Simulation summary

GGA-PBEsol predicts that ScNi (space group Pm-3m) (wavelength: 250, thickness: 10) has a lowest of the three principal plasma energies of 6.47 eV, a median-to-maximum ratio of the plasma frequencies along the three principal axes of 1, a reflectance R at λ = 250 nm of 53 %, a −ε′/ε″ (250 nm) of 0.40, a lightness L* of 68 and a red–green coordinate a* of -1. Boltzmann equation in r²SCAN, with Ca's mass set to 120 predicts that double perovskite Ca2ScNbO6 (temperature: 300, mass of: Ca, mass: 120.0) has a coherence fraction κC/(κP + κC) at 300 K from r2SCAN BTE calculations with one element's mass modified of 14.00 %, a four-phonon scattering fraction for heat-carrying modes at 300 K from the Boltzmann transport equation with r2SCAN and an altered atomic mass for one element of 10.0 %, a Λ50 at 300 K (phonon BTE, r2SCAN, mass of one element changed) of 48.1 nm, a BTE-calculated LTC along the a axis at 300 K using r2SCAN with one element assigned a different mass of 3.98 W/m·K, a b-axis lattice thermal conductivity at 300 K (BTE, r2SCAN) with the atomic mass of one element changed of 3.84 W/m·K and a phonon thermal conductivity in the c direction at 300 K from the BTE with r2SCAN force constants and one element assigned a different mass of 4.32 W/m·K. r²SCAN+rVV10 gives MgAuGa (space group P-62m) a magnetization M of 0.00 Bohr magnetons per atom. r²SCAN+rVV10 gives the Ba-Bi compound BaBi2 (space group Cmcm) an a-axis plasma energy ħω_p of 5.12 eV, an ωp (E ∥ b) of 0.90 eV, a Drude plasma frequency for E ∥ c of 4.17 eV and a largest principal plasma frequency of 5.12 eV. r²SCANh predicts that K3Bi2(BO3)3 (space group P2_1/c) has a volume of 15.7 Å³/atom. r²SCAN+rVV10 predicts that a (001) slab of RbLiZnO2 (rubidium lithium zinc oxide) (space group I-4m2) has an E_vac − E_VBM of 1.82 eV. r²SCAN+rVV10 gives InSbTe3 (space group R3m) a minimum optical vibrational frequency of 38 1/cm and a maximum phonon frequency ω_max at Γ (with NAC) of 170 1/cm. r²SCAN predicts that Mn2Co4GaGe (manganese cobalt gallium germanide) (space group P4/mmm) has a volume of 11.4 Å³/atom. r²SCAN gives pyrochlore Sm2Sn2O7 a density ρ of 7.41 g/cm3 and a decomposition energy (negative if stable) of -110 meV atom⁻¹. r²SCAN predicts that the Mn-Fe compound Mn5Fe2 (space group C2/c) has a magnetization M of 0.00 Bohr magnetons per atom. r²SCAN predicts that Hf5ZnSnSb2 (hafnium zinc tin antimonide) (space group Cmcm) has an elastic shear modulus of 76 GPa and an E of 191 GPa. phonons alone in r²SCAN, at 300 K gives the Y-Ni-In compound Y2NiIn8 (space group P4/mmm) a r2SCAN electron mean free path at 300 K, including any spin-orbit correction of 9.8 nm and a phonon-limited electrical resistivity at 300 K of 17.57 micro-ohm cm.